An In atom (bonded to 6 O; 3.85 Å from the defect) at an O vacancy holding one H (charge -1; as H on metal; the missing O was bonded to 1 In and 3 Zn; nearest metals In at 1.6 Å, In at 1.8 Å, Zn at 2.0 Å, Zn at 3.6 Å and In at 3.9 Å) in a-InGaZnO4 cooled at a rate of 270 × 10¹² K/s was studied in LAK on r²SCAN geometries (remark: such values missed their lab check, which had only other elements; a learned potential made the glass; metals trap two of the electrons, and in HSE06 such forms are almost never as stable as charge +1; includes a lasting rearrangement of the glass), where its quadrupole coupling C_Q of ¹¹⁵In equals 160 MHz.
Within ωB97M-V//r²SCAN+rVV10, the reaction Ru(CO)3(dmbd·H)* + H2 → Ru(CO)2(dmbd·H)(H2)* + CO on methylated amorphous SiO2 (a model of SiOCH), with 2.8 Si-CH3 and 1.4 OH per nm², carrying the product of O-H* + Ru(dmbd)(CO)3 → O-Ru(CO)3(dmbd·H)* (1.45 nm² cell) (remark: not checked against measurements; one patch of a glass that a learned potential made; the slab may have a lower form) is found to have a reaction energy (from the separated reactants to the adsorbed products) of 0.59 eV, a reaction energy (from the separated reactants to the separated products) of 0.77 eV and a desorption energy of the gaseous product of 0.18 eV.